compound; space group; case; method; remark; result
amorphous Ga-Zn oxide (Ga:Zn = 2:1); -; "Ga atom (with a share of the trapped electrons; neighbours O at 1.88, 1.89 and 1.93 Å; nearest metal Ga at 2.56 Å; 1.65 Å from the defect) at an O vacancy (charge 0; the missing O was bonded to 2 Ga and 1 Zn; nearest metals Ga at 1.4 Å, Ga at 1.6 Å, Zn at 2.4 Å, Ga at 3.1 Å and Ga at 3.3 Å)"; r2SCAN ΔSCF; "not checked against measurements; a learned potential made the glass"; Ga 2p core-level binding energy shift relative to the Ga average in the defect-free film -0.39 eV
Si3N4/Al0.25Ga0.75N system (polar Al0.25Ga0.75N orientations); -; "Ga atom (bonded to 3 N at 1.89 Å; 4.4 Å from the defect's centre; 1.0 Å into the Al0.25Ga0.75N from the interface at the metal face (0001) of Al0.25Ga0.75N) at interstitial H (charge +1; 1.8 Å into the amorphous Si3N4 from the interface at the metal face (0001) of Al0.25Ga0.75N) in a stack"; HSE06 ΔSCF; "atoms' shifts narrowly missed their lab check; one small model of the interface; includes a wider rearrangement of the stack; a bond of the stack has broken"; Ga 2p BE shift (reference: mean line position inside defect-free Al0.25Ga0.75N) 1.20 eV
amorphous In-Ga-O with In:Ga = 2:1; -; "Ga atom (neighbours O at 1.82, 1.82, 1.89 and 1.89 Å; nearest metal In at 3.14 Å; 2.32 Å from the defect) at interstitial H (charge +1; as a hydroxyl; nearest metals Ga at 2.3 Å, In at 2.4 Å, Ga at 2.6 Å, In at 3.0 Å and In at 3.4 Å)"; LAK ΔSCF on r2SCAN geometries; "not checked against measurements; a learned potential made the glass; without the cell's charged background, about 0.2 eV higher per unit of positive charge"; Ga 2p core-level binding energy shift relative to the Ga average in the defect-free film 0.12 eV
amorphous Ga-Zn-O with Ga:Zn = 5:1; -; "Ga atom (neighbours O at 1.83, 1.84, 1.84 and 1.87 Å; nearest metal Ga at 2.86 Å; 2.46 Å from the defect) at an O vacancy (charge +2; the missing O was bonded to 3 Ga; nearest metals Ga at 2.2 Å, Ga at 2.4 Å, Ga at 2.5 Å, Ga at 2.5 Å and Ga at 2.8 Å)"; LAK ΔSCF on r2SCAN geometries; "not checked against measurements; a learned potential made the glass; includes a lasting rearrangement of the glass; without the cell's charged background, about 0.2 eV higher per unit of positive charge"; Ga 2p core-level binding energy shift relative to the Ga average in the defect-free film 0.55 eV
amorphous 2:3:1 indium-gallium-zinc oxide; -; "Ga atom (neighbours O at 1.82, 1.85, 1.88 and 1.88 Å; nearest metal Ga at 3.06 Å; 2.41 Å from the defect) at interstitial H (charge +1; as a hydroxyl; nearest metals Ga at 2.4 Å, Ga at 2.6 Å, In at 2.7 Å, Ga at 2.8 Å and Ga at 3.0 Å)"; LAK ΔSCF on r2SCAN geometries; "not checked against measurements; a learned potential made the glass; without the cell's charged background, about 0.2 eV higher per unit of positive charge"; Ga 2p core-level binding energy shift relative to the Ga average in the defect-free film 0.40 eV
amorphous In-Ga oxide (In:Ga = 1:2); -; "Ga atom (neighbours O at 1.85, 1.87, 1.93 and 2.02 Å; H at 1.72 Å; nearest metal Ga at 2.89 Å; 1.72 Å from the defect) at interstitial H (charge -1; as H on metal; nearest metals Ga at 1.7 Å, In at 1.9 Å, Ga at 3.0 Å, Ga at 3.3 Å and In at 3.3 Å)"; LAK ΔSCF on r2SCAN geometries; "not checked against measurements; a learned potential made the glass; usually not the lowest form at this charge; without the cell's charged background, about 0.2 eV higher per unit of positive charge"; Ga 2p core-level binding energy shift relative to the Ga average in the defect-free film -0.06 eV
bixbyite indium oxide; Ia-3; pair made of a substitutional Mo impurity at the In site and a substitutional Ga impurity at the In site, charge +3, on the In site with 6 O at 2.13 to 2.23 Å, atom: Ga with 5 O at 1.94 to 2.06 Å, part of the defect; HSE06 ΔSCF on r2SCAN geometries; such values missed their lab check, which had only other elements; Ga 2p BE shift referenced to the gallium-on-indium defect with charge 0 1.11 eV
a-Ga2O3; -; "Ga atom (neighbours O at 1.92, 1.93, 2.00 and 2.09 Å; H at 1.56 Å; nearest metal Ga at 2.92 Å; 1.56 Å from the defect) at an O vacancy with one H 3.0 Å away (charge -1; as H on metal; the missing O was bonded to 3 Ga; the metals nearest to the vacant site are Ga at 1.0 Å, Ga at 1.8 Å, Ga at 2.5 Å, Ga at 3.0 Å and Ga at 3.2 Å)"; LAK ΔSCF on r2SCAN geometries; "not checked against measurements; a learned potential made the glass; metals trap two of the electrons; includes a lasting rearrangement of the glass; without the cell's charged background, about 0.2 eV higher per unit of positive charge"; Ga 2p core-level binding energy shift relative to the Ga average in the defect-free film -0.71 eV
SiO2/Al0.25Ga0.75N system (polar Al0.25Ga0.75N orientations); -; "Ga atom (bonded to 3 N at 1.90 to 1.96 Å and 1 F at 1.99 Å; bonded to the added F; 0.9 Å into the Al0.25Ga0.75N from the interface at the metal face (0001) of Al0.25Ga0.75N) at a Ga dangling bond (backed by three N) with added F (charge 0; 0.2 Å into the Al0.25Ga0.75N from the interface at the metal face (0001) of Al0.25Ga0.75N) in a stack"; PBEsol ΔSCF on HSE06 geometries; "atoms' shifts narrowly missed their lab check; one small model of the interface"; "Ga 2p core-level shift relative to the same atom in the defect-free structure 0.99 eV; initial-state term of ΔEB(Ga 2p) relative to the same atom in the defect-free model 0.76 eV; final-state relaxation contribution to the Ga 2p BE shift vs. the same atom with no defect 0.23 eV"
amorphous 3:2:1 indium-gallium-zinc oxide; -; "Ga atom (neighbours O at 1.83, 1.83, 1.86 and 1.92 Å; nearest metal Zn at 2.90 Å; 2.47 Å from the defect) at interstitial H (charge +1; as a hydroxyl; nearest metals Ga at 2.5 Å, In at 2.6 Å, Ga at 2.6 Å, In at 2.7 Å and In at 2.8 Å)"; LAK ΔSCF on r2SCAN geometries; "not checked against measurements; a learned potential made the glass; without the cell's charged background, about 0.2 eV higher per unit of positive charge"; Ga 2p core-level binding energy shift relative to the Ga average in the defect-free film -0.08 eV
amorphous In-Ga oxide (In:Ga = 1:5); -; "Ga atom (with a share of the trapped electrons; neighbours O at 1.89, 1.92 and 2.09 Å; nearest metal In at 2.66 Å; 2.71 Å from the defect) at interstitial H (charge -1; as a hydroxyl; nearest metals Ga at 2.5 Å, In at 2.7 Å, Ga at 2.7 Å, Ga at 2.9 Å and Ga at 2.9 Å)"; r2SCAN ΔSCF; "not checked against measurements; a learned potential made the glass; metals trap two of the electrons, and in HSE06 such forms are almost never as stable as charge +1; without the cell's charged background, about 0.2 eV higher per unit of positive charge"; Ga 2p core-level binding energy shift relative to the Ga average in the defect-free film -0.41 eV
amorphous Ga-Zn oxide (Ga:Zn = 1:2); -; "Ga atom (with a share of the trapped electrons; neighbours O at 1.83, 1.91 and 1.91 Å; nearest metal Ga at 2.52 Å; 1.5 Å from the defect) at an O vacancy with one H 2.8 Å away (charge -1; as H on metal; the missing O was bonded to 3 Ga; the metals nearest to the vacant site are Ga at 1.5 Å, Ga at 1.6 Å, Ga at 2.5 Å, Zn at 3.3 Å and Zn at 3.7 Å)"; LAK ΔSCF on r2SCAN geometries; "not checked against measurements; a learned potential made the glass; metals trap two of the electrons, and in HSE06 such forms are almost never as stable as charge +1; without the cell's charged background, about 0.2 eV higher per unit of positive charge"; Ga 2p core-level binding energy shift relative to the Ga average in the defect-free film -0.40 eV
gallium phosphide (GaP); -; substitutional Ag impurity at the Ga site, charge -2, atom: Ga with 4 P at 2.30 to 2.38 Å, 3.8 Å from the defect; r2SCAN ΔSCF; "such values missed their lab check, which had only other elements; one k-point can split like atoms by about 0.3 eV"; "Ga 2p core-level shift relative to the perfect crystal -0.69 eV; initial-state contribution to the Ga 2p core-level shift relative to the perfect crystal -0.68 eV; core-hole screening component of the gallium 2p XPS chemical shift vs. the defect-free crystal -0.01 eV"
SiO2 on GaN(1-100); -; "Ga atom (bonded to 3 N at 1.97 to 2.07 Å and 1 Ga at 2.65 Å; 1.9 Å from the defect's centre; 4.5 Å into the GaN from the interface) (the lower in binding energy of 2 such) at an N vacancy (charge -1; 3.4 Å into the GaN from the interface) in a stack"; PBEsol ΔSCF on HSE06 geometries; "atoms' shifts narrowly missed their lab check; one small model of the interface"; "Ga 2p core-level shift relative to the same atom in the defect-free structure -0.89 eV; initial-state term of ΔEB(Ga 2p) relative to the same atom in the defect-free model -0.44 eV; final-state relaxation contribution to the Ga 2p BE shift vs. the same atom with no defect -0.45 eV"
amorphous 1:2:1 indium-gallium-zinc oxide; -; "Ga atom (with a share of the trapped electrons; neighbours O at 1.87, 1.88 and 1.91 Å; nearest metal Ga at 2.70 Å; 1.58 Å from the defect) at an O vacancy (charge 0; the missing O was bonded to 1 In and 2 Ga; nearest metals Ga at 1.5 Å, Ga at 1.6 Å, In at 2.3 Å, Zn at 2.9 Å and Zn at 2.9 Å)"; HSE06 ΔSCF on r2SCAN geometries; "not checked against measurements; a learned potential made the glass"; Ga 2p core-level binding energy shift relative to the Ga average in the defect-free film -0.68 eV
Al2O3 on the Ga-terminated (001) face of GaAs; -; "Ga atom (bonded to 1 O at 1.82 Å and 2 As at 2.37 to 2.38 Å; 0.0 Å from the defect's centre; 0.9 Å into the GaAs from the interface) at a Ga dangling bond (backed by two As and one O) (charge +1; 0.9 Å into the GaAs from the interface) in a stack"; HSE06 ΔSCF; "atoms' shifts narrowly missed their lab check; one small model of the interface"; Ga 2p core-level shift relative to the same atom in the defect-free structure 1.19 eV
diamond-cubic Ge; Fd-3m; Ga on Ge's site next to interstitial O, at the measured lattice, charge -1, atom: Ga with 4 Ge at 2.41 to 2.43 Å, part of the defect; r2SCAN ΔSCF; "such values missed their lab check, which had only other elements; one k-point can split like atoms by about 0.3 eV"; "Ga 2p BE shift referenced to the gallium-on-germanium defect with charge -1 0.03 eV; initial-state Ga 2p binding-energy shift with respect to the Ga_Ge defect with charge -1 0.04 eV; Ga 2p XPS shift due to final-state effects (referenced to gallium substituting for germanium in the -1 charge state) -0.01 eV"
Al2O3 layer on the (0001) surface of GaN; -; "Ga atom (bonded to 3 N at 1.86 to 1.87 Å; 3.2 Å from the defect's centre; 1.4 Å into the GaN from the interface at the Ga face (0001) of GaN) at an O vacancy with added 2 H (charge +4; 1.7 Å into the amorphous Al2O3 from the interface at the Ga face (0001) of GaN) in a stack"; HSE06 ΔSCF; "atoms' shifts narrowly missed their lab check; one small model of the interface; the glass has partly ordered; includes a wider rearrangement of the stack; the passivant doesn't stay bonded at the defect"; Ga 2p BE shift (reference: mean line position inside defect-free GaN) 2.11 eV
wurtzite GaN; P63mc; Ca on Ga's site next to S on N's site, charge 0, atom: Ga with 3 N at 1.91 to 1.93 Å and 1 S at 2.23 Å, 2.2 Å from the defect; r2SCAN ΔSCF; such values missed their lab check, which had only other elements; "Ga 2p core-level shift relative to the perfect crystal 0.37 eV; initial-state contribution to the Ga 2p core-level shift relative to the perfect crystal 0.48 eV; core-hole screening component of the gallium 2p XPS chemical shift vs. the defect-free crystal -0.11 eV"
amorphous Al2O3 on amorphous InGaZn4O7; -; "Ga atom (bonded to 3 O at 1.87 to 1.91 Å and 1 N at 1.90 Å; bonded to the added N; 2.6 Å into the amorphous InGaZn4O7 from the interface) at an O vacancy with added N (charge -1; 0.9 Å into the amorphous InGaZn4O7 from the interface) in a stack"; HSE06 ΔSCF; "atoms' shifts narrowly missed their lab check; one small model of the interface"; ΔBE(Ga 2p) vs. the interior mean of defect-free amorphous InGaZn4O7 -0.62 eV
coherent epitaxial film of Al0.25Ga0.75N on the (0001) surface of GaN; -; "Ga atom (bonded to 3 N at 1.93 to 1.94 Å; 2.0 Å from the defect's centre; 3.6 Å into the GaN from the interface at the Ga face (0001) of GaN) at an N vacancy (charge +1; 4.2 Å into the GaN from the interface at the Ga face (0001) of GaN) in a stack"; r2SCAN ΔSCF on HSE06 geometries; "atoms' shifts narrowly missed their lab check; one small model of the interface; the alloy is an ordered stand-in"; Ga 2p BE shift (reference: mean line position inside defect-free GaN) 0.55 eV
amorphous In-Ga-Zn oxide (In:Ga:Zn = 1:4:1); -; "Ga atom (neighbours O at 1.87, 1.93, 2.00, 2.00 and 2.02 Å; nearest metal Ga at 2.77 Å; 2.17 Å from the defect) at an O vacancy (charge +2; the missing O was bonded to 1 In and 2 Ga; nearest metals In at 1.8 Å, Ga at 2.2 Å, Ga at 2.5 Å, In at 3.2 Å and Ga at 3.5 Å)"; r2SCAN ΔSCF; "not checked against measurements; a learned potential made the glass; includes a lasting rearrangement of the glass; without the cell's charged background, about 0.2 eV higher per unit of positive charge"; Ga 2p core-level binding energy shift relative to the Ga average in the defect-free film 0.29 eV
amorphous In-Ga-O with In:Ga = 1:1; -; "Ga atom (neighbours O at 1.88, 1.90, 1.91 and 2.03 Å; H at 1.67 Å; nearest metal In at 2.94 Å; 1.67 Å from the defect) at an O vacancy with one H 2.1 Å away (charge -1; as H on metal; the missing O was bonded to 1 In and 2 Ga; the metals nearest to the vacant site are Ga at 1.4 Å, In at 1.7 Å, Ga at 2.5 Å, Ga at 3.4 Å and Ga at 3.4 Å)"; LAK ΔSCF on r2SCAN geometries; "not checked against measurements; a learned potential made the glass; the structure isn't a minimum in HSE06; metals trap two of the electrons, and in HSE06 such forms are almost never as stable as charge +1; without the cell's charged background, about 0.2 eV higher per unit of positive charge"; Ga 2p core-level binding energy shift relative to the Ga average in the defect-free film -0.62 eV
4H-silicon carbide; P6_3mc; pair made of a substitutional Ti impurity at the Si site and a substitutional Ga impurity at the Si site, 4H polytype, charge -1, on the Si site with 4 C at 1.89 to 1.90 Å and the Si site with 4 C at 1.88 to 1.89 Å, atom: Ga with 4 C at 2.00 to 2.01 Å, part of the defect; HSE06 ΔSCF on r2SCAN geometries; such values missed their lab check, which had only other elements; Ga 2p BE shift referenced to the gallium-on-silicon defect with charge -1 0.09 eV